DFT results

With transition-state theory on optB88-vdW//r²SCAN+rVV10 (no better than guessing on published processes), we obtain for the initial uptake of bis(ethylbenzene)molybdenum with no inhibitor on amorphous WO₃ (a proxy for native W oxide) versus amorphous SiO₂ at OH surface densities of 4.1 and 4.1 nm⁻² respectively (P_prec = 10 Pa) (remark: r2SCAN+rVV10 missed its lab check on sticking probabilities; first steps on ideal surfaces, not a film's selectivity; one patch of a glass that a learned potential made; the limits are for a further step that takes 1 s or no time; the slab has a lower form; this approach missed its lab check on selectivity; uptake on SiO2 is rough; uptake on oxidised W is rough) a lower-bound log₁₀ uptake-rate ratio, oxidised W/SiO₂, at 150 °C of 0.0, a lower-bound log₁₀ uptake-rate ratio, oxidised W/SiO₂, at 250 °C of 1.9, a lower-bound log₁₀ uptake-rate ratio, oxidised W/SiO₂, at 350 °C of 1.9, an upper end of the estimated range of log10 of the oxidized W to SiO₂ uptake rate ratio at 150 °C of 3.2, an upper end of the estimated range of log10 of the oxidized W to SiO₂ uptake rate ratio at 250 °C of 6.2 and an upper end of the estimated range of log10 of the oxidized W to SiO₂ uptake rate ratio at 350 °C of 7.7.